Simulation summary

Task: estimate the rev-vdW-DF2 result for the band of the umbrella of CH3 bonded to O (3 modes per cell) at the reacting site after the step Hf-O-H* + Ti(OMe)4 → Hf-O-Ti(OMe)3* + MeOH (earlier: HfCl4 binds at O-H and loses Cl as HCl, then H2O replaces the grafted group's Cl with OH, releasing HCl (three times)) on low-cristobalite SiO2(101) (single-silanol coverage: 4.9 nm⁻²) (cell area 1.6 nm²) (remark: not checked against measurements; the product may have lower forms).
Answer: out-of-plane IR intensity per cell 2.9 km/mol